Computed values

The point defect Hf_Ta in Ru4NbTaTi2 [P4/mmm] (1 out of 4) was studied in r2SCAN+SOC (remark: doubtful: it includes the strain energy of another functional's geometry), where its substitution energy equals -0.91 eV. Within DFT-PBEsol, ZnCd2O3 [P-3m1] is found to have a density of states within about 0.4 eV of the Fermi level of 0.030 states/eV per atom. Within DFT-PBE, the tetragonal YOCl (1 0 0) surface [P4/nmm] (t_film = 3.9 Å) is found to have a computed band gap of 4.95 eV. the CoMnBaAs2 (1 0 0) surface [I-4m2] (t_film = 8.0 Å) was studied in DFT-PBE (remark: doubtful), where its computed band gap equals 0.00 eV. AlGaS3 [Cm] was studied in DFT-PBEsol, where its mean electron effective mass equals 0.54 electron masses. the Ti2CSi (0 1 0) surface [Pmc21] (t_film = 9.4 Å) was studied in DFT-PBEsol, where its density of states within about 0.2 eV of the Fermi level equals 0.620 states/eV per atom. Within DFT-r2SCAN, the point defect Si_i× in Sc4BaSi3 [P4/mmm] (32-atom supercell, elemental reference states) is found to have a formation energy of -1.13 eV. Within DFT-PBEsol, the Ga3AsSb2 (1 0 0) surface [Imm2] (t_film = 6.3 Å) is found to have a surface energy of 0.61 J/m². The point defect Va_Si× in FeSi-type CoSi (32-atom cell, Si-rich growth conditions) was studied in PET-OMat-S (machine-learned potential), where its formation energy equals 2.05 eV. Within PBE+D3(BJ), a 2D form of SnVSSe3 [Cm] (number of layers: 1) is found to have a formation energy of -0.39 eV per atom. Within MACE-MPA-0 (machine-learned potential), Zn2CaAsSb [P3m1] is found to have a lowest optical phonon at the zone centre (negative if imaginary) of 54.44 cm⁻¹. Within DFT-PBE, NiCuSeS [P3m1] is found to have a computed band gap of 0.00 eV.